amorphous Ga2O3, Ga atom (bonded to 5 O; 2.96 Å from the defect) at an O vacancy (charge +2; the missing O was bonded to 3 Ga; nearest metals Ga at 2.4 Å, Ga at 2.4 Å, Ga at 3.0 Å, Ga at 3.2 Å and Ga at 3.5 Å) by HSE06 on r2SCAN geometries (remark: such values missed their lab check; a learned potential made the glass; includes a lasting rearrangement of the glass) => ⁷¹Ga NMR quadrupolar coupling parameter C_Q 38.8 MHz
a-InGaZnO4 (low density, 5.53 g/cc), Ga atom (neighbours O at 1.81, 1.85, 1.85 and 1.86 Å; nearest metal Zn at 2.69 Å; 2.07 Å from the defect) at an O vacancy (charge +2; the missing O was bonded to 3 Ga and 1 Zn; nearest metals Ga at 2.1 Å, Zn at 2.3 Å, Ga at 2.4 Å, Ga at 2.4 Å and Ga at 3.1 Å) by r2SCAN ΔSCF (remark: not checked against measurements; a learned potential made the glass; without the cell's charged background, about 0.2 eV higher per unit of positive charge) => Ga 2p core-level binding energy shift relative to the Ga average in the defect-free film 0.56 eV
β-Si3N4(0001) surface with 6.0 NH2 and 6.0 NH groups per nm², adsorbed product of the step N-H* + Hf(OMe)4 → N-Hf(OMe)3* + MeOH, coverage 0.67 per nm² by r2SCAN on r2SCAN+rVV10 geometries (remark: the product may have lower forms) => change in vacuum level on adsorption (after minus before) 0.50 eV
Si(111):H (1 H per topmost Si), ordered monolayer of the alkene C6H12 (Si-H* + R-CH=CH2 → Si-CH2CH2R*, R = butyl), 5.21 molecules per nm², 2 per cell by rev-vdW-DF2 (remark: this kind of calculation missed its lab check; such changes were mostly too negative) => surface-dipole contribution to the work function change on coating (vacuum-level step, no band bending) -0.90 eV
atomic oxygen incorporated interstitially just below the Si-terminated (111) facet of C54 TiSi2, axes a < b < c, 1.5 O atoms/nm², most stable site 2.15 to 4.3 Å deep by rev-vdW-DF2 (remark: the clean surface is partly reconstructed) => smallest of the three oxygen vibration frequencies in the rigid-lattice approximation 329 1/cm, O vib. freq. (fixed host, 2nd highest of 3 modes) 411 1/cm, highest of three vibrational eigenfrequencies with only the O atom free to move 536 1/cm
C40 TaSi2(0001) / 4 atomic planes of hcp Ru(0001) / C40 TaSi2(0001) junction, listed from the bottom up, matched at 1:3:1 surface cells, strained by up to 1.3%, close-packed rows parallel by PBEsol + Landauer transport (remark: the same calculation in r2SCAN missed its lab check on sharp joins of pure metals; an idealized interface; a lower structure may exist) => RA product 4.54 fΩ m², average reflection probability R 60.9 %, Landauer conductance per unit area 0.1342 ×10¹⁵ S/m²
gas-phase dissociative ionization e⁻ + Ru(CO)4(PMe3) → Ru(CO)3(PMe3) + CO⁺ + 2 e⁻ by ωB97M-V//ωB97X-D3(BJ) (remark: not checked against measurements) => thermodynamic threshold (T = 0 K) 15.66 eV
Si–O bond cleavage in Si(OH)3-OSi(OH)F2 (a cluster model of SiO2) by OH⁻ in aqueous solution, 3 further explicit waters, etchant at 1 mol/L, associative path by ωB97M-V/C-PCM//B3LYP-D4 (remark: this method missed its lab check) => G_rel of the reactant complex (RC) at 25 °C, with the infinitely separated reactants set to zero -57.8 kJ/mol, first transition-state Gibbs energy referenced to infinitely separated reactants (silicon–oxygen bond formation and 2 hydrogen transfers, 25 °C) 15.7 kJ/mol, ΔG(INT) vs. separated reactants (adduct, 25 °C) -31.1 kJ/mol, Gibbs energy at 25 °C of the second transition state, where the silicon–oxygen bond breaks, referenced to infinitely separated reactants -10.1 kJ/mol, Gibbs energy ΔG of the post-reactive complex relative to the reactants at infinite separation (25 °C) -47.7 kJ/mol
gas-phase reaction CH3CH(CH3)NC(CH3)NC(CH3)CH3 → CH3C(CH3)NC(CH3)NH + CH3CHCH2 by PBE0-D3(BJ) (remark: not checked against measurements) => enthalpy of reaction at 298 K 91.3 kJ/mol, ΔS at 298 K and 1 bar 182 J/(mol K)
amorphous HfO2 with 6.7×10¹⁴ OH/cm², reaction [C5H7O2]* + Hf(OtBu)4 → OtBu* + [C5H7O2]Hf(OtBu)3* (Hf(OtBu)4 = tetrakis(tert-butoxo)hafnium) at a full inhibitor layer of acetylacetone (enol) (bound by Hacac + OH* → C5H7O2* + H2O; 3.3 per nm²), less one molecule per cell,, 1.19 nm² cell by rev-vdW-DF2//r2SCAN+rVV10 (remark: not checked against measurements; an unconfirmed saddle; crowded by its periodic images; one patch of a glass that a learned potential made) => ETS − EIS, with the adsorbed state as initial state (IS) 1.93 eV
gaseous Si(NMe2)(OMe)3, name: (dimethylamino)trimethoxysilane by ωB97X-D3(BJ) => distance between the silicon and nitrogen atoms 1.699 Å, shortest central atom–ligand distance d(Si–O) 1.631 Å, longest Si–O distance from the central atom to a ligand 1.641 Å, smallest N–Si–O bond angle 107 °, widest N–Si–O angle 116 °, smallest O–Si–O valence angle 105 °
Si3Ge (P-4m2) with C on 2.08% of the Ge sites (2.5×10²⁰ cm⁻³), ordered alloy, periodic array of neutral dopants, at the undoped r2SCAN lattice, no spin-orbit coupling by LAK on r2SCAN geometries (remark: the same calculation in HSE06 missed its lab check) => theoretical Eg(doped) − Eg(undoped), taken between host-like band edges 0.003 eV
gaseous B(CH2SiMe3)Cl2 by PBE0-D3(BJ) => molecular dipole moment 2.26 D, E(HOMO) -8.43 eV, theoretical H-L gap 7.38 eV, ZPVE 381.1 kJ/mol, S°(298 K) 457 J/(mol K), harmonic wavenumber of the strongest infrared band 1158 1/cm
a shorted capacitor of wurtzite ZnO (0001) between Al(111) electrodes, 8 cation planes thick, fcc Al strained to fit the film, single domain by HSE06 band edges on the r2SCAN+rVV10 line-up (remark: this method missed its lab check; an electrode reconstructed; an interface reacted; sensitive to the k-mesh; carriers spilled into the film in r2SCAN+rVV10, so barriers and fields reflect a pinned band edge, not the interface) => Φn (P pointing away from the interface) -0.19 eV, n-type Schottky barrier with polarisation pointing towards the interface -0.07 eV, hole Schottky barrier height with polarization pointing away from the interface 2.74 eV, p-type SBH (polarization into the interface) 2.62 eV
AlH(dmap) adsorbed on Cu(111), dmap: 1-dimethylamino-2-propoxide by RPBE//rev-vdW-DF2 (remark: the same calculation in rev-vdW-DF2 missed its lab check) => formation energy with Al(s), CH4(g), H2O(g), NH3(g) and H2(g) as reference species 4.37 eV
LaPd [Cmcm], averaged over orientations, single crystal with fully diffuse surfaces by PBEsol + a Boltzmann size-effect model (remark: not checked against measurements; its bulk resistivity comes from a calculation that missed its lab check) => resistivity at 295 K for a film thickness of 5 nm 33.7 micro-ohm cm, resistivity at 295 K for a film thickness of 10 nm 27.2 micro-ohm cm, resistivity at 295 K for a film thickness of 20 nm 23.9 micro-ohm cm, resistivity at 295 K for a film thickness of 50 nm 22.1 micro-ohm cm
MeCHO adsorbed on amorphous Al2O3 with 7.2 OH per nm², coverage 0.90 per nm², reacted: 1 of its C on 1 O, its O on 2 Al, H2O came loose from the slab, and in the surface 2 Al-O and 1 O-H bonds opened and 1 O-H bond formed by HSE06-D3//r2SCAN+rVV10 (remark: not checked against measurements; one small patch, and a learned potential made the glass; the surface is metastable, as it has a lower form; other products may be lower) => ΔE_ads, reactive, from the gas phase (exothermic < 0) -1.19 eV
monolayer NbOI2 in the NbOI2-type structure, in a form that is antipolar, with alternate rows of cells reversed, on the polar form's lattice by r2SCAN (remark: not checked against measurements) => relative energy (polar phase set to zero) 0.4 meV per 8-atom cell
cubic zinc-blende GaN with 16.7% of the cations substituted by Ca and 16.7% by Hf, stress-free, one quasi-random Ga32Ca8Hf8N48 cell by LDA (remark: not checked against measurements) => unit-cell parameter a 4.641 Å
4H-SiC [P63mc], Ti at the Si position complexed with a C vacancy, 4H polytype, charge -1, spin 1/2, on the hexagonal site of C and the quasi-cubic site of Si, about Cs symmetry, nucleus: Ti with 3 C at 2.07 to 2.19 Å and 1 Si at 2.63 Å, part of the defect and with the most spin by r2SCAN on HSE06 geometries => local spin population from Voronoi analysis 0.299 electrons
Si2N2O [Cmc21], nitrogen–silicon divacancy, charge 0, spin 1/2, about C1 symmetry, nucleus: Si with 1 O at 1.63 Å and 3 N at 1.72 to 1.73 Å, 1.72 Å from the atom with the most spin, mean of 2 alike by HSE06 => local spin population from Voronoi analysis 0.006 electrons, atomic s spin population ρs (PAW sphere) -0.004 electrons, site-projected net spin of p character (PAW sphere) -0.007 electrons, Nd↑ − Nd↓ in the atom's PAW sphere 0.007 electrons
amorphous SiO2 with 4.1 OH per nm², reaction O-H* + SiPh(OMe)3 → O-Si(OMe)3* + C6H6 (first ligand exchange), 1.45 nm² cell by HSE06-D3(BJ)//r2SCAN+rVV10 (remark: not checked against measurements; one patch of a glass that a learned potential made) => adsorption energy of the reactant before it reacts (negative values mean binding) -1.62 eV, energy of the separated products relative to the separated reactants -2.02 eV, energy of the separated products relative to the separated reactants, at the best site found -2.09 eV, product-complex energy relative to the separated reactants (products adsorbed, not yet desorbed) -2.28 eV, desorption energy of the gaseous product 0.26 eV
Ta substitution at W paired with a neighbouring H adatom, free-standing 2D 2H-WS2 by HSE06 (remark: the same atoms are lower as another defect; such sites, shapes and spins missed their lab check) => total magnetic moment (spin only) in charge state 0 0.0 μB, separation between the Ta atom and its closest neighbour, S, for q = 0 2.42 Å, Bader (QTAIM) charge of the Ta atom, q = 0 1.82 e, separation between the H atom and its closest neighbour, S, for q = 0 1.35 Å, height of the H atom above the outermost atomic plane (q = 0) 1.25 Å, Bader (QTAIM) charge of the H atom, q = 0 0.09 e
rutile TiO2 with 2 Zn_Ti and 2 V_O per 8-f.u. cell, lowest arrangement found, stress-free, space group P1, the ideal rutile cell's axes a ≤ b by PBEsol (remark: not checked against measurements; the rutile cell is probably only metastable; undoped rutile TiO2 comes out much too soft; includes local shifts around the defects) => mean Ti polar displacement along the a axis 0.003 Å, average polar displacement of Ti along b 0.117 Å, mean Ti polar displacement ⟨uc⟩ 0.138 Å
the second transition state in the aqueous cleavage of the Ge-Cl bond of Ge(OH)3-Cl by OH⁻, 3 further explicit waters, etchant at 1 mol/L, associative path; at this point: H transfer by ωB97M-V/SMD//B3LYP-D4 => Ge(central)–Cl(leaving) Wiberg index 0.56, IAO atomic charge at the Ge centre 1.58 e, leaving Cl atom charge (IAO) -0.56 e
clean Ge(001)-2×1, reaction PH3(g) → PH2* + H* (dissociative adsorption; PH2 goes to the Ge atom and H to the P atom) at the two atoms of one dimer (bare Ge and bare P), 2.56 nm² cell by transition-state theory on rev-vdW-DF2//r2SCAN+rVV10 (remark: r2SCAN+rVV10 missed its lab check on barriers; the adsorbed state is at another site) => log10 k_ads→TS (k in s⁻¹) at 300 °C 5.1, log10 k_ads→TS (k in s⁻¹) at 400 °C 6.2, log10 k_ads→TS (k in s⁻¹) at 500 °C 7.0
tetragonal (P42/nmc) HfO2 with Al on 6.25% of the cation sites and compensating vacancies on 1.56% of the O sites, clamped to the polar phase's (111) plane at 0% biaxial strain, in its own lowest orientation, one quasi-random Hf30Al2O63 cell by r2SCAN+rVV10 (remark: this method missed its lab check; the tetragonal cell is distorted, and is tetragonal only on average) => film energy relative to the polar orthorhombic phase (Pca2_1) film 21.5 meV per formula unit
one W atom on a free-standing trigonal-prismatic (1H) MoSe2 monolayer missing one Se atom from its upper face, where it lands from below by r2SCAN+rVV10 (remark: this method missed its lab check) => h above the central plane of the sheet -1.31 Å
gaseous IrI⁻, quartet, anion of: iridium monoiodide by ωB97X-D3(BJ) (remark: a ground state's spin is unsure) => zero-point energy EZP 0.010 eV, harmonic vibrational wavenumber 156 1/cm
W (110), bare, bis(ethylbenzene)molybdenum adsorbed on a full inhibitor layer of acetylacetone (enol) (bound by Hacac → C5H7O2* + ½ H2; 2.7 per nm²), 1.48 nm² cell by transition-state theory on r2SCAN+rVV10 (remark: not checked against measurements; with estimated vibrations) => activation energy for molecular desorption from the Arrhenius equation at 250 °C 0.65 eV, log10 of the prefactor of molecular desorption in s⁻¹ at 250 °C 18.4, log10 of the rate constant for non-dissociative desorption in s⁻¹ at 150 °C 10.7, log10 of the rate constant for non-dissociative desorption in s⁻¹ at 250 °C 12.2
GaAl7N8 [Cm], Ti at the Al position, an ordered alloy, on the 4b site with 4 N neighbours at a mean 1.89 Å, with the pure elements as reservoirs by r2SCAN with HSE06 band edges (remark: not checked against measurements) => defect formation energy with EF halfway between the VBM and CBM 0.31 eV, most stable charge state with the Fermi level at midgap 1 e
rutile GeO2 [P42/mnm], interstitial N, in the lowest form on its migration path by PBEsol (remark: not checked against measurements) => lowest of the three principal elastic dipole components, charge -1, Fermi level pinned to the VBM (positive = lattice dilation) 9.3 eV, intermediate principal value of the elastic dipole tensor (positive = expansive) for charge state -1, Fermi level at the VBM 14.9 eV, largest principal elastic dipole component, q = -1, Fermi level referenced to and set at the VBM (positive sign for lattice dilation) 33.3 eV